Compound; Space group; Method; Result
Si4ON5H; Cm; r²SCAN+rVV10; "density 2.79 g/cm³; energy above competing phases 4 meV/atom; cohesive energy 5.87 eV/atom"
Bi3Se2S2; C2/m; r²SCAN+rVV10; calculated band gap 0.00 eV
Ti5Te6; R-3; r²SCAN+rVV10; volume 24.1 Å³ per atom
In2WO3; P-1; r2SCAN; volume 17.1 Å³ per atom